Lu7BiMo4O24 [C2] was studied in Boltzmann equation in r2SCAN+U, where its wave-like tunneling fraction of the lattice thermal conductivity at room temperature from the Boltzmann transport equation with r2SCAN+U equals 29.80 %, its lattice thermal conductivity anisotropy κ_max/κ_min at room temperature (r2SCAN+U, BTE) equals 1.38, its r2SCAN+U BTE phonon thermal conductivity κph in the direction of poorest heat conduction at room temperature equals 1.87 W/mK, its mean fractional phonon linewidth ⟨Γ/ω⟩ at room temperature from r²SCAN+U equals 3.1 % and its κl,avg at room temperature from r²SCAN+U equals 2.10 W/mK.

Within Boltzmann equation in r2SCAN+U, GdMo5O8 [P2_1/c] is found to have a wave-like tunneling fraction of the lattice thermal conductivity at room temperature from the Boltzmann transport equation with r2SCAN+U of 12.18 % and a mean phonon Γ/ω at room temperature (r2SCAN+U BTE) of 1.23 %.

MoBO3 [P6_3/m] was studied in Boltzmann equation in r2SCAN+U, where its wave-like tunneling fraction of the lattice thermal conductivity at room temperature from the Boltzmann transport equation with r2SCAN+U equals 0.58 % and its mean phonon Γ/ω at room temperature (r2SCAN+U BTE) equals 0.75 %.

SrW2O6 [C2/m] was studied in Boltzmann equation in r2SCAN+U, where its wave-like tunneling fraction of the lattice thermal conductivity at room temperature from the Boltzmann transport equation with r2SCAN+U equals 5.00 % and its mean phonon Γ/ω at room temperature (r2SCAN+U BTE) equals 2.10 %.